Calculations on structurally rearranged OH-functionalized amorphous SiO$_2$ that has adsorbed 4.1 HF molecules per square nanometer (lateral cell area of 1.45 nm²) with r2SCAN+rVV10 (remark: a rebuilt layer, which a real surface needn't reach; from a provisional projection; one patch of a glass that a learned potential made) yield a bond-averaged F-Si ICOHP for added F atoms with Si coordination number 1 of -8.97 eV and an average F–Si ICOBI of added F atoms coordinated to 1 Si of 0.66. With r2SCAN+rVV10, we obtain for a reconstructed, initially clean β-Si$_3$N$_4$(0001) slab with 3 F substituted for each of 2.7 N atoms per nm² (lateral cell area of 1.50 nm²) (remark: a rebuilt layer, which a real surface needn't reach; from a provisional projection; this coverage is unstable against its neighbours, or a lower structure was missed) a bond-averaged F-Si ICOHP for added F atoms with Si coordination number 1 of -9.06 eV and an average F–Si ICOBI of added F atoms coordinated to 1 Si of 0.68.